Simulation summary

At the r²SCAN level, a Mg-on-Ga substitution paired with a N-on-P substitution in zinc-blende GaP (charge -1, atom: Ga with 1 N at 2.00 Å and 3 P at 2.38 to 2.42 Å, 2.0 Å from the defect) shows a ground-state Bader charge of Ga of 0.98 e and a shift in the QTAIM atomic charge of Ga from its value in the defect-free crystal of 0.18 e.
At the r2SCAN on r2SCAN+rVV10 geometries level, a surface Ga atom (bonded to 5 O, and to Cl of the adsorbate; 1.8 Å below the adsorbate-free surface's top heavy atom) beside the adsorbed product of the step O-H* + AlCl3 → O-AlCl2* + HCl on hydroxylated β-Ga2O3(010) surface with 5.8 terminal and 5.8 bridging OH groups per nm² (0.73 nm⁻² coverage) (remark: the product may have lower forms) shows a ground-state Bader charge of Ga of 1.96 e and a Bader charge of Ga with the core hole (hole charge included) of 2.34 e.